DFT results

When wurtz-stannite SnCdLi2S4 ((001) biaxial strain, ε = +1.2%) is calculated with r²SCAN, the lowest ω_opt(Γ) (< 0 if imaginary) is 43.96 1/cm, the average ε_∞ is 4.558 and the directionally averaged long-wavelength refractive index is 2.135. We ran PBEsol on zircon lutetium vanadate and found that its lowest ω_opt(Γ) (< 0 if imaginary) is 89.89 1/cm, its average ε_∞ is 4.505, its directionally averaged long-wavelength refractive index is 2.122 and its n_e − n_o is 0.196. When tetragonal AlBa2SbO6 (space group #123) is calculated with r²SCAN, the lowest ω_opt(Γ) (< 0 if imaginary) is 115.0 1/cm. We ran PBE on trigonal PbHgSSe (space group #156) and found that its lowest ω_opt(Γ) (< 0 if imaginary) is 15.70 1/cm. We ran PBE on ScNbC2 (space group P4/mmm) and found that its lowest ω_opt(Γ) (< 0 if imaginary) is 181.5 1/cm. When orthorhombic Cu2SrO3 (space group #65) is calculated with PBEsol, the lowest ω_opt(Γ) (< 0 if imaginary) is 104.1 1/cm. We ran PBE+D3(BJ) on 1T-HfSe2 (space group P-3m1) (-1.6% uniaxial strain along [11-20]) and found that its lowest ω_opt(Γ) (< 0 if imaginary) is 95.68 1/cm. When orthorhombic nickel monosilicide (space group #59) is calculated with PET-OMat-S (machine-learned potential), the lowest ω_opt(Γ) (< 0 if imaginary) is 184.6 1/cm. When hexagonal SnTaS4 (space group #187) is calculated with rev-vdW-DF2, the lowest ω_opt(Γ) (< 0 if imaginary) is -26.81 1/cm. We ran PBEsol on orthorhombic Al4PAs3 (space group #25) (+3% equibiaxial strain in (001), other strain components zero) and found that its lowest ω_opt(Γ) (< 0 if imaginary) is 89.73 1/cm. When ε-TiH2 (space group I4/mmm) is calculated with rev-vdW-DF2, the lowest ω_opt(Γ) (< 0 if imaginary) is 1100 1/cm. We ran SevenNet-l3i5 (machine-learned potential) on orthorhombic Ti3ZrO8 (space group #65) (shear strain of +3% between the [100] and [010] directions) and found that its lowest ω_opt(Γ) (< 0 if imaginary) is -138.9 1/cm. When Bi2OSBr2 (space group P-4m2) is calculated with PBE+D3(BJ), the lowest ω_opt(Γ) (< 0 if imaginary) is -82.03 1/cm. When Hf2PtNiGe2 (space group P-4m2) (+2% biaxial strain in the (001) plane, other dimensions held) is calculated with PET-MAD-S 1.6 (machine-learned potential), the lowest ω_opt(Γ) (< 0 if imaginary) is 92.21 1/cm. When rhombohedral Ga3In2N5 (space group #160) is calculated with GFN1-xTB (tight binding), the lowest ω_opt(Γ) (< 0 if imaginary) is 48.34 1/cm. When tetragonal Ru2LaNaO6 (space group #123) is calculated with MACE-MPA-0 (machine-learned potential), the lowest ω_opt(Γ) (< 0 if imaginary) is 10.08 1/cm. We ran PET-OMat-S (machine-learned potential) on tetragonal CrWN (space group #129) and found that its lowest ω_opt(Γ) (< 0 if imaginary) is 103.7 1/cm. When hexagonal titanium (space group #191) is calculated with GFN1-xTB (tight binding), the lowest ω_opt(Γ) (< 0 if imaginary) is -48.73 1/cm. We ran EAM (force field) on tetragonal CuNi2Co (space group #119) and found that its lowest ω_opt(Γ) (< 0 if imaginary) is 200.1 1/cm. We ran MACE-MPA-0 (machine-learned potential) on rhombohedral Al2NP (space group #160) ((0001) biaxial strain, ε = +1.5%) and found that its lowest ω_opt(Γ) (< 0 if imaginary) is 158.1 1/cm. When rhombohedral Al4In4P4Sb3As (space group #160) ((0001) biaxial strain, ε = +1%) is calculated with PET-MAD-S 1.6 (machine-learned potential), the lowest ω_opt(Γ) (< 0 if imaginary) is 42.24 1/cm. We ran CHGNet 0.3.0 (machine-learned potential) on alpha-zirconium (space group #194) (shear strain of +1.12% between the [0001] and [1-100] directions) and found that its lowest ω_opt(Γ) (< 0 if imaginary) is 43.29 1/cm. When a nanosheet of Ga4TeSeS2 is calculated with PBE, the lowest ω_opt(Γ) (< 0 if imaginary) is 54.39 1/cm. When a nanosheet of aluminium nitride is calculated with PET-OMAD-S (machine-learned potential), the lowest ω_opt(Γ) (< 0 if imaginary) is 370.5 1/cm. We ran PET-MAD-S 1.6 (machine-learned potential) on orthorhombic VZrHf2Si4 (space group #25) and found that its lowest ω_opt(Γ) (< 0 if imaginary) is -40.84 1/cm. When tetragonal NiMn3F8 (space group #111) is calculated with PET-OMat-S (machine-learned potential) (remark: doubtful), the lowest ω_opt(Γ) (< 0 if imaginary) is -84.85 1/cm. When orthorhombic Nb5MoN6 (space group #65) is calculated with SevenNet-0 (machine-learned potential), the lowest ω_opt(Γ) (< 0 if imaginary) is -136.2 1/cm. We ran PBEsol on cubic Ca3AsBr3 (space group #221) and found that its lowest ω_opt(Γ) (< 0 if imaginary) is 38.69 1/cm, its average ε_∞ is 5.297, its directionally averaged long-wavelength refractive index is 2.302 and its n_e − n_o is 0.000. When NbPBr (space group P-6m2) is calculated with LDA, the lowest ω_opt(Γ) (< 0 if imaginary) is 32.71 1/cm. When tetragonal SnSi3Ge4 (space group #115) (-0.8% strain applied along the [001] axis) is calculated with GFN1-xTB (tight binding), the lowest ω_opt(Γ) (< 0 if imaginary) is 39.94 1/cm. When orthorhombic WTi (space group #65) is calculated with PET-MAD-S 1.6 (machine-learned potential), the lowest ω_opt(Γ) (< 0 if imaginary) is 141.1 1/cm. We ran PBEsol on rhombohedral AlGa2InO6 (space group #146) and found that its lowest ω_opt(Γ) (< 0 if imaginary) is 149.7 1/cm, its average ε_∞ is 4.257, its directionally averaged long-wavelength refractive index is 2.063 and its n_e − n_o is -0.027.